Simulation summary

DFT (r2SCAN) predicts that Al7Cu (No. 1) has a lattice constant a of 2.810 Å, a lattice constant b of 4.781 Å and a lattice constant c of 9.524 Å.
GLLB-SC predicts that As2Cd2PSbSi2 (No. 5) has a hole mass (harmonic mean over directions) of 0.161 m_e.